Computed values

3-layer stack of InSe in AbbA CaaC AbbA stacking, registry given bottom first, anions in caps, applied E_z = D/ε0 with z pointing up, frozen ions; rev-vdW-DF2 (remark: not checked against measurements); calculated band gap at -2 V/nm: 0.669 eV; calculated band gap at -1 V/nm: 0.709 eV; calculated band gap at -0.4 V/nm: 0.720 eV; calculated band gap at 0 V/nm: 0.723 eV; calculated band gap at 0.4 V/nm: 0.720 eV; calculated band gap at 1 V/nm: 0.709 eV
3-layer H-MoTe2 slab in the AbA/CaC/AbA configuration, registry given bottom first, anions in caps, applied E_z = D/ε0 with z pointing up, frozen ions; r2SCAN+rVV10 (remark: not checked against measurements); calculated band gap at -2 V/nm: 0.836 eV; calculated band gap at -1 V/nm: 1.006 eV; calculated band gap at -0.4 V/nm: 1.076 eV; calculated band gap at 0 V/nm: 1.089 eV; calculated band gap at 0.4 V/nm: 1.076 eV; calculated band gap at 1 V/nm: 1.006 eV
α-In2Se3-type monolayer of Ga2Se3 in its polar form, the polar form is taken with its fourfold metal below and sixfold above, in an applied vertical field D/ε0, positive upward, atoms held fixed; PBEsol (remark: not checked against measurements); calculated band gap at -2 V/nm: 1.062 eV; calculated band gap at -1 V/nm: 1.037 eV; calculated band gap at -0.4 V/nm: 1.021 eV; calculated band gap at 0 V/nm: 1.011 eV; calculated band gap at 0.4 V/nm: 1.000 eV; calculated band gap at 1 V/nm: 0.984 eV